First-principles data

| compound | space group | method | result |
|---|---|---|---|
| MgPdSn | R-3m | r²SCAN | ρ 6.72 g/cm^3; decomposition energy (negative if stable) 13 meV atom⁻¹; cohesive energy Ec 3.55 eV atom⁻¹; Fermi-level density of states 0.30 per eV per atom |
| calcium ferrate(IV) | #62 | r²SCAN | ρ 4.54 g/cm^3; decomposition energy (negative if stable) -27 meV atom⁻¹; cohesive energy Ec 5.33 eV atom⁻¹; Fermi-level density of states 0.18 per eV per atom |
| Mo3Re5 | #155 | r²SCAN | ρ 16.64 g/cm^3; cohesive energy Ec 6.78 eV atom⁻¹; Fermi-level density of states 0.707 per eV per atom |
| TiCuGe | #62 | r2SCAN+rVV10 | ρ 7.16 g/cm^3; decomposition energy (negative if stable) 22 meV atom⁻¹; cohesive energy Ec 4.85 eV atom⁻¹; Fermi-level density of states 0.59 per eV per atom |
| ZnAl2As2Te | #36 | r2SCAN+rVV10 | ρ 4.49 g/cm^3; cohesive energy Ec 3.51 eV atom⁻¹ |
| ZrTiNb2O6N2 | P-1 | r²SCAN | ρ 5.72 g/cm^3; decomposition energy (negative if stable) 22 meV atom⁻¹; cohesive energy Ec 6.89 eV atom⁻¹ |
| InGa2N3 | #44 | r2SCAN+rVV10 | ρ 6.53 g/cm^3; decomposition energy (negative if stable) 36 meV atom⁻¹; cohesive energy Ec 4.34 eV atom⁻¹ |
| SrMgZnTeO6 | P-3 | r²SCAN | ρ 4.83 g/cm^3; decomposition energy (negative if stable) 49 meV atom⁻¹; cohesive energy Ec 4.54 eV atom⁻¹ |